DFT-HSE06 predicts that H as an interstitial at the interface of ZrB2(0001) on GaN(0001) (2.85×10¹⁴ per cm²) (remark: the cell has a built-in field; a lone dopant may differ; an idealized interface; the same calculation in r2SCAN failed its lab check on Si and Ge) has an electron SBH of 1.20 eV and a valence-band Schottky barrier of 2.00 eV. r2SCAN+rVV10 with HSE06 band edges predicts that Cmcm ZrGe2(010) on I4/mmm Ba2SnO4(001) (remark: this method failed a lab check: a barrier's change between two metals on one substrate) has an n-type Schottky barrier height of 0.97 eV and a p-type Schottky barrier height of 3.45 eV. r2SCAN with HSE06 band edges gives Si(001) with a Hf3Si2 overlayer, with interfacial Zn (remark: this method failed its lab check) an n-type Schottky barrier height of 0.41 eV and a p-type Schottky barrier height of 0.71 eV. r2SCAN with HSE06 band edges gives CdS(0001) with a Hf3Ge2 overlayer (remark: this method failed its lab check) an n-type Schottky barrier height of -0.24 eV and a p-type Schottky barrier height of 2.40 eV. r2SCAN+rVV10 with HSE06 band edges predicts that Cmcm ZrSi2(010) on P41212 SiO2(001) (remark: this method failed a lab check: a barrier's change between two metals on one substrate) has an n-type Schottky barrier height of 3.10 eV and a p-type Schottky barrier height of 4.45 eV. r2SCAN+rVV10 with HSE06 band edges gives Ir(001) on LiF(110) (rock salt structure) an n-type Schottky barrier height of 6.61 eV. r2SCAN+rVV10 with HSE06 band edges predicts that a tetragonal Hf3Ge(100) contact to scheelite CaWO4(001) (remark: this method failed a lab check: a barrier's change between two metals on one substrate) has an n-type Schottky barrier height of 0.40 eV and a p-type Schottky barrier height of 5.18 eV. r2SCAN with HSE06 band edges predicts that Ga2AsSb(001) with a V3Ir overlayer (remark: this method failed its lab check) has an n-type Schottky barrier height of 0.12 eV and a p-type Schottky barrier height of 0.30 eV. r2SCAN with HSE06 band edges predicts that Y3Si5 on Si(110), with segregated Ge (remark: this method failed its lab check) has an n-type Schottky barrier height of 0.42 eV and a p-type Schottky barrier height of 0.70 eV. r2SCAN with HSE06 band edges gives Si(110) with a Nb6C5 overlayer (remark: this method failed its lab check) an n-type Schottky barrier height of 0.29 eV and a p-type Schottky barrier height of 0.83 eV. r2SCAN+rVV10 with HSE06 band edges predicts that a cubic TiN(100) contact to orthorhombic MgB4(001) (remark: this method failed a lab check: a barrier's change between two metals on one substrate) has an n-type Schottky barrier height of 0.89 eV and a p-type Schottky barrier height of -0.22 eV. r2SCAN with hybrid band edges gives a-Sc0.7Mg0.3O1.35/SiGe3 (remark: a learned potential made the glass; this method failed its lab check) a conduction band offset (Sc0.7Mg0.3O1.35 minus SiGe3) of 2.431 eV and a valence band offset (barrier for holes from SiGe3 into Sc0.7Mg0.3O1.35) of 2.596 eV. r2SCAN+rVV10 with HSE06 band edges gives an AlB2-type YSi2(10-11) contact to hexagonal CaP(10-10) (remark: this method failed a lab check: a barrier's change between two metals on one substrate) an n-type Schottky barrier height of 0.33 eV and a p-type Schottky barrier height of 0.70 eV. r2SCAN+rVV10 with HSE06 band edges predicts that Pm-3m Pd3Sn(100) on I4/mmm Ba4As2O(001) (remark: this method failed a lab check: a barrier's change between two metals on one substrate) has an n-type Schottky barrier height of 0.28 eV and a p-type Schottky barrier height of 0.86 eV. r2SCAN+rVV10 with HSE06 band edges gives a Mg(10-10) contact to 1L MoSi2N4 (remark: this method failed a lab check: a barrier's change between two contacts, against spectra) an n-type Schottky barrier height of 0.058 eV and a p-type Schottky barrier height of 2.319 eV. r2SCAN+rVV10 with HSE06 band edges gives P6/mmm ScB2(0001) on P21 Te2O5(001) (remark: this method failed a lab check: a barrier's change between two metals on one substrate) an n-type Schottky barrier height of 0.63 eV and a p-type Schottky barrier height of 2.70 eV.